a slab model of the monoclinic HfO<sub>2</sub> (111) surface (P21/c, free-standing, 5 cation layers) (6 H<sub>2</sub>O adsorbed on each surface per 49 Å² cell) was studied in PBEsol on r2SCAN+rVV10 geometries (remark: not checked against measurements), where its ΔE vs. bulk m-phase (P21/c) and free H<sub>2</sub>O at 0 K equals -225.5 meV per cation.